Simulation summary

| Formula | System | Functional | Remark | Thermochemical threshold at 0 K [eV] |
|---|---|---|---|---|
| gas-phase ion-pair formation e⁻ + Ti(NMe2)(OH) → Ti(OH)⁺ + NMe2⁻ + e⁻ | - | CCSD(T)//ωB97X-D3(BJ) | not checked against measurements | 9.86 |
| the gas-phase dissociative ionization e⁻ + BH2(NEt2) → BH2 + NEt2⁺ (rearranged) + 2 e⁻ | - | r²SCAN-D4//ωB97X-D3(BJ) | not checked against measurements | 10.51 |
| gas-phase dissociative ionization e⁻ + SiF3(StBu) → SiF2(StBu) + F⁺ + 2 e⁻ | - | ωB97M-V//ωB97X-D3(BJ) | not checked against measurements | 24.33 |
| CF3⁻ formation by electron impact on gas-phase C2F6 (ion-pair channel, with CF3⁺ as co-product) | parent molecule: hexafluoroethane | B2GP-PLYP-D3(BJ)//ωB97X-D3(BJ) | not checked against measurements | 11.41 |
| the gas-phase dissociative electron attachment e⁻ + GeFI2 → GeI2⁻ + F | - | ωB97M-V//ωB97X-D3(BJ) | not checked against measurements | 1.53 |
| the gas-phase dissociative ionization e⁻ + RhCp(PH3) → Rh(PH3) + Cp⁺ + 2 e⁻ | - | PBE0-D3(BJ)//ωB97X-D3(BJ) | not checked against measurements; a ground state's spin is unsure | 11.12 |
| dissociative electron attachment to gas-phase P(SH)2 forming SH⁻ and P(SH) | - | ωB97M-V//ωB97X-D3(BJ) | not checked against measurements; a ground state's spin is unsure | 0.54 |
| dissociative ionization of gaseous Ta(OH)2 by electron impact to give Ta(OH) + OH⁺ + 2 e⁻ | - | CCSD(T)//ωB97X-D3(BJ) | not checked against measurements; a ground state's spin is unsure; spin-contaminated | 18.74 |
| gas-phase dissociative electron attachment e⁻ + W(NMe2) → W⁻ + NMe2 | - | CCSD(T)//ωB97X-D3(BJ) | not checked against measurements | 2.47 |
| the gas-phase dissociative electron attachment e⁻ + LaCl2(OMe) → LaCl(OMe) + Cl⁻ | - | B2GP-PLYP-D3(BJ)//ωB97X-D3(BJ) | not checked against measurements | 1.75 |
| dissociative electron attachment to gas-phase BF(NH2) forming NH2⁻ and BF | - | PBE0-D3(BJ)//ωB97X-D3(BJ) | not checked against measurements | 3.08 |
| dissociative attachment process e + NbO(NH2) → O⁻ + Nb(NH2) in the gas phase | - | r²SCAN-D4//ωB97X-D3(BJ) | not checked against measurements | 5.83 |
| the gas-phase dissociative ionization e⁻ + CH2FCHF2 → CHF2⁺ + CH2F + 2 e⁻ | parent molecule: 1,1,2-trifluoroethane | CCSD(T)//ωB97X-D3(BJ) | - | 12.68 |
| dissociative attachment of a free electron to InBr3(C2H4) (gas phase, products InBr2(C2H4)⁻ and Br) | - | r²SCAN-D4//ωB97X-D3(BJ) | not checked against measurements | 0.31 |
| dissociative electron ionisation of isolated Co(O2CH) (products: Co⁺, O2CH, 2 e⁻) | - | ωB97M-V//ωB97X-D3(BJ) | not checked against measurements | 11.44 |
| gas-phase ion-pair formation e⁻ + ZrCl3(StBu) → ZrCl3⁻ + StBu⁺ (rearranged) + e⁻ | - | ωB97M-V//ωB97X-D3(BJ) | not checked against measurements; a ground state's spin is unsure | 8.47 |
| gas-phase EI fragmentation pathway Ir(O)H + e⁻ → IrO + H⁺ + 2e⁻ | - | B2GP-PLYP-D3(BJ)//ωB97X-D3(BJ) | not checked against measurements; a ground state's spin is unsure | 16.58 |
| gas-phase dissociative ionization e⁻ + FeCpCl(CO) → FeCp(CO) + Cl⁺ + 2 e⁻ | - | B2GP-PLYP-D3(BJ)//ωB97X-D3(BJ) | not checked against measurements; a ground state's spin is unsure; spin-contaminated | 16.43 |
| reaction FeBr2(g) + e⁻ → FeBr⁺(g) + Br(g) + 2e⁻ | - | r²SCAN-D4//ωB97X-D3(BJ) | not checked against measurements | 11.98 |
| gas-phase dissociative ionization e⁻ + GeCl2(NMe2)2 → GeCl2(NMe2) + NMe2⁺ + 2 e⁻ | - | PBE0-D3(BJ)//ωB97X-D3(BJ) | not checked against measurements; a ground state's spin is unsure; the ion is taken intact, though it has a lower isomer | 11.49 |
| gas-phase ion-pair formation e⁻ + SnCl2(OtBu) → SnCl2⁻ + OtBu⁺ (rearranged) + e⁻ | - | B2GP-PLYP-D3(BJ)//ωB97X-D3(BJ) | not checked against measurements | 5.71 |
| reaction SiF4(g) + e⁻ → SiF3⁺(g) + F⁻(g) + e⁻ | - | CCSD(T)//ωB97X-D3(BJ) | not checked against measurements | 12.82 |
| gas-phase ion-pair production with cation rearrangement (e⁻ + AuCl(N2) → Au(N2)⁺ + Cl⁻ + e⁻) | - | B2GP-PLYP-D3(BJ)//ωB97X-D3(BJ) | not checked against measurements | 8.70 |
| the gas-phase dissociative electron attachment e⁻ + MgH(NEtMe) → Mg(NEtMe) + H⁻ | - | ωB97M-V//ωB97X-D3(BJ) | not checked against measurements | 2.35 |
| WCl5⁻ formation through loss of neutral NCO in DEA to gaseous WCl5(NCO) | - | PBE0-D3(BJ)//ωB97X-D3(BJ) | not checked against measurements | -0.60 |
| the gas-phase dissociative electron attachment e⁻ + W(N2) → W⁻ + N2 | - | B2GP-PLYP-D3(BJ)//ωB97X-D3(BJ) | not checked against measurements; includes a large, rough spin-orbit shift; a ground state's spin is unsure | -0.28 |
| gas-phase EI fragmentation pathway Ru(CO)2(PH3) + e⁻ → [Ru(CO)(PH3)]⁺ + CO + 2e⁻ | - | CCSD(T)//ωB97X-D3(BJ) | not checked against measurements | 8.62 |
| gas-phase dissociative ionization e⁻ + BCl(OMe) → BCl⁺ + OCH3 + 2 e⁻ | - | r²SCAN-D4//ωB97X-D3(BJ) | not checked against measurements | 13.87 |
| the gas-phase dissociative electron attachment e⁻ + nPrCHO → CH2CH2CHO + CH3⁻ | parent molecule: butanal | ωB97M-V//ωB97X-D3(BJ) | not checked against measurements | 3.73 |
| gas-phase dissociative ionization e⁻ + AlCl2(NEt2) → AlCl(NEt2)⁺ + Cl + 2 e⁻ | - | r²SCAN-D4//ωB97X-D3(BJ) | not checked against measurements | 11.50 |
| dissociative attachment process e + NiClBr → Br⁻ + NiCl in the gas phase | - | r²SCAN-D4//ωB97X-D3(BJ) | not checked against measurements | 0.44 |
| gas-phase dissociative ionization e⁻ + (SiMe2OMe)2O → CH3OSi(CH3)2OSi(CH3)2OCH2⁺ (rearranged) + H + 2 e⁻ | parent molecule: 1,3-dimethoxytetramethyldisiloxane | PBE0-D3(BJ)//ωB97X-D3(BJ) | not checked against measurements | 9.63 |